Mo3N4W [No. 164]
functional: optB88-vdW
calculated E_g: 0.00 eV